{"compound": "Si dangling bond (three O back bonds) near the SiO₂/Si(001) interface (model 2)", "system": "2.6 Å into the amorphous SiO2 from interface 1, total charge 0, reaction: Si• + H2S → Si-SH + H", "method": "r2SCAN+rVV10 + transition-state theory with a kT/h prefactor", "remark": "one path at one site in one model; the bonds that change differ from those named; the released atom ends up bonded, not free; not checked against measurements", "decadic logarithm of the ZPVE-corrected rate constant of the reverse reaction in s⁻¹ at 125 °C": -1.3, "decadic logarithm of the ZPVE-corrected rate constant of the reverse reaction in s⁻¹ at 400 °C": 4.8}
{"compound": "a Ge dangling bond (backed by two Si and one Ge) near the interface of SiO2 on relaxed Si0.75Ge0.25(001)", "system": "1.4 Å into the Si0.75Ge0.25 from interface 1, total charge 0, reaction: Ge• + H2O → Ge-OH + H", "method": "r2SCAN + transition-state theory with a kT/h prefactor", "remark": "one path at one site in one model; the released atom ends up bonded, not free; more than one step, with one saddle converged; the products have a lower arrangement; not checked against measurements", "decadic logarithm of the ZPVE-corrected rate constant of the reverse reaction in s⁻¹ at 125 °C": 3.5, "decadic logarithm of the ZPVE-corrected rate constant of the reverse reaction in s⁻¹ at 400 °C": 7.5}